{"formula": "vacuum-separated HfO2 (100) slab containing 6 cation planes and constructed from the antipolar orthorhombic structure (space group Pbca)", "case": "indexed on a 10.0 × 5.2 × 5.0 Å cell, at -3% biaxial strain, bare", "xc": "r²SCAN+rVV10", "remark": "this method missed its lab check; it may have no barrier to the lower form; only metastable", "relative change in interlayer spacing from the bulk value for cation layers 1 and 2 (layer 1 at the surface, mean of the two faces) [%]": 10.9, "relative change in interlayer spacing from the bulk value for cation layers 2 and 3 (layer 1 at the surface, mean of the two faces) [%]": -0.1, "relative change in interlayer spacing from the bulk value for cation layers 3 and 4 (layer 1 at the surface, mean of the two faces) [%]": 0.2}
{"formula": "slab model of the orthorhombic Pca21 ZrO2 (001) surface (free-standing, 4 cation layers)", "case": "polar axis c, 1×2 cell, with 1 × (O²⁻ added on the positive face and O²⁻ taken off on the negative face) per 53 Å² cell", "xc": "r²SCAN+rVV10", "remark": "not checked against measurements; it may have no barrier to the lower form; only metastable", "percent change in the distance between cation planes 1 and 2 with respect to the bulk (counting from the positively polarized surface) [%]": -4.0, "percent change in the distance between cation planes 2 and 3 with respect to the bulk (counting from the positively polarized surface) [%]": -0.3, "percent change in the distance between cation planes 3 and 4 with respect to the bulk (counting from the positively polarized surface) [%]": -3.1}
{"formula": "slab model of the orthorhombic Pca21 Hf0.5Zr0.5O2 (100) surface (free-standing, 6 cation layers)", "case": "polar axis c, Hf and Zr in alternate planes, with 1 × (O replaced by NH) on each face per 26 Å² cell", "xc": "r²SCAN+rVV10", "remark": "not checked against measurements", "percent change in the distance between cation planes 1 and 2 with respect to the bulk (counting from the positively polarized surface) [%]": -0.1, "percent change in the distance between cation planes 2 and 3 with respect to the bulk (counting from the positively polarized surface) [%]": 0.8, "percent change in the distance between cation planes 3 and 4 with respect to the bulk (counting from the positively polarized surface) [%]": 0.6, "percent change in the distance between cation planes 4 and 5 with respect to the bulk (counting from the positively polarized surface) [%]": 0.8, "percent change in the distance between cation planes 5 and 6 with respect to the bulk (counting from the positively polarized surface) [%]": 0.5}
{"formula": "a free-standing (10-10) film of 6 cation layers cut from wurtzite (P63mc) GaN", "case": "2×1 cell, with 2 HF taken up on each face per 33 Å² cell", "xc": "r²SCAN+rVV10", "remark": "not checked against measurements", "relative change in interlayer spacing from the bulk value for cation layers 1 and 2 (layer 1 at the surface, mean of the two faces) [%]": 0.1, "relative change in interlayer spacing from the bulk value for cation layers 2 and 3 (layer 1 at the surface, mean of the two faces) [%]": -0.1, "relative change in interlayer spacing from the bulk value for cation layers 3 and 4 (layer 1 at the surface, mean of the two faces) [%]": -0.1}
{"formula": "free-standing (110) film of 8 cation layers cut from zinc blende (F-43m) AlN", "case": "indexed on a 4.4 × 4.4 × 4.4 Å cell, bare", "xc": "r²SCAN+rVV10", "remark": "this method missed its lab check", "relative change in interlayer spacing from the bulk value for cation layers 1 and 2 (layer 1 at the surface, mean of the two faces) [%]": -15.5, "relative change in interlayer spacing from the bulk value for cation layers 2 and 3 (layer 1 at the surface, mean of the two faces) [%]": 4.0, "relative change in interlayer spacing from the bulk value for cation layers 3 and 4 (layer 1 at the surface, mean of the two faces) [%]": -1.1, "relative change in interlayer spacing from the bulk value for cation layers 4 and 5 (layer 1 at the surface, mean of the two faces) [%]": 0.7}
{"formula": "unsupported (100) thin film of I41/amd anatase TiO2 with a thickness of 8 metal-atom layers", "case": "2×1 cell, with 4 H2O taken up on each face per 72 Å² cell", "xc": "r²SCAN+rVV10", "remark": "not checked against measurements", "relative change in interlayer spacing from the bulk value for cation layers 1 and 2 (layer 1 at the surface, mean of the two faces) [%]": -3.0, "relative change in interlayer spacing from the bulk value for cation layers 2 and 3 (layer 1 at the surface, mean of the two faces) [%]": 2.5, "relative change in interlayer spacing from the bulk value for cation layers 3 and 4 (layer 1 at the surface, mean of the two faces) [%]": -1.2, "relative change in interlayer spacing from the bulk value for cation layers 4 and 5 (layer 1 at the surface, mean of the two faces) [%]": 1.3}
{"formula": "unsupported (110) slab of rutile SnO2 (space group P42/mnm) containing 4 cation layers", "case": "bare", "xc": "r²SCAN+rVV10", "remark": "this method missed its lab check", "relative change in interlayer spacing from the bulk value for cation layers 1 and 2 (layer 1 at the surface, mean of the two faces) [%]": 1.3, "relative change in interlayer spacing from the bulk value for cation layers 2 and 3 (layer 1 at the surface, mean of the two faces) [%]": -0.1}
{"formula": "free-standing θ-Al2O3(001) slab (C2/m) with 6 cation layers", "case": "indexed on a 11.8 × 2.9 × 5.6 Å cell, 2×1 cell, with 1 × (O replaced by 2 F) on each face per 34 Å² cell", "xc": "r²SCAN+rVV10", "remark": "not checked against measurements", "relative change in interlayer spacing from the bulk value for cation layers 1 and 2 (layer 1 at the surface, mean of the two faces) [%]": 0.5, "relative change in interlayer spacing from the bulk value for cation layers 2 and 3 (layer 1 at the surface, mean of the two faces) [%]": 0.1, "relative change in interlayer spacing from the bulk value for cation layers 3 and 4 (layer 1 at the surface, mean of the two faces) [%]": 0.1}
{"formula": "free-standing rock-salt (Fm-3m) ZnO(100) slab with 5 cation layers", "case": "bare", "xc": "r²SCAN+rVV10", "remark": "this method missed its lab check", "relative change in interlayer spacing from the bulk value for cation layers 1 and 2 (layer 1 at the surface, mean of the two faces) [%]": -1.8, "relative change in interlayer spacing from the bulk value for cation layers 2 and 3 (layer 1 at the surface, mean of the two faces) [%]": 0.3}
{"formula": "substrate-free (-201) film of beta-Ga2O3 (C2/m) made up of 6 cationic layers", "case": "indexed on a 12.2 × 3.0 × 5.8 Å cell, 2×1 cell, with 2 × (O replaced by 2 F) on each face per 45 Å² cell", "xc": "r²SCAN+rVV10", "remark": "not checked against measurements", "relative change in interlayer spacing from the bulk value for cation layers 1 and 2 (layer 1 at the surface, mean of the two faces) [%]": 6.3, "relative change in interlayer spacing from the bulk value for cation layers 2 and 3 (layer 1 at the surface, mean of the two faces) [%]": -1.6, "relative change in interlayer spacing from the bulk value for cation layers 3 and 4 (layer 1 at the surface, mean of the two faces) [%]": 1.3}